ordered LaNiGa1.5Al0.5 (Amm2, No. 38), +1.5% biaxial strain in the (010) plane by DFT (PBEsol) => electronic DOS in a window of about ±0.2 eV centered on the Fermi energy 0.719 states/eV per atom, elastic strain energy 4.765 meV per atom, average in-plane stress (σ_xx + σ_yy)/2 (tensile > 0) 2.744 GPa
CuSbTe2 (R3m, No. 160), at 4 GPa by DFT (PBE) => mean atomic volume 24.5 Å³ per atom